CNbRuZr [P-6m2], Ta(Nb), 1 in 8 / PBEsol+DMFT / largest long-lived d-shell local moment in the paramagnetic state: 0.108 μ_B / max. d-shell μ_inst: 1.674 μ_B
Al3FeSi2Zr3(10-10) surface [P-62m], 17.1 Å film / r²SCAN+rVV10 / surface energy γ: 1.79 J m⁻²
Cu6NbTe8W [P-4m2], neutral V(Cu) (site 2 of 3), 32-atom cell / HSEsol (remark: doubtful: a missing or small moment may come from starting with too little spin, or none) / density of states within about 0.4 eV of the Fermi energy: 0.356 states/eV per atom
CGaTi2 MAX phase, Si(C), 12.5% Si / LDA / density of states within about 0.4 eV of the Fermi energy: 0.441 states/eV per atom
KPtF6 [R-3m] / HSE06 (remark: doubtful: it includes the strain energy of another functional's geometry) / enthalpy of formation: -1.70 eV/atom
LaZrTaN3 [P21/m] / vdW-DF-cx / density of states within about 0.4 eV of the Fermi energy: 0.326 states/eV per atom
AsPt2SnSr(010) surface [P2_1/m], 8.9 Å film / r2SCAN / density of states within about 0.2 eV of the Fermi energy: 0.477 states/eV per atom
TiIrRhIn [I-4m2], Nb substituting for Ti, 1 in 8 / r2SCAN / ΔE_sub: 0.99 eV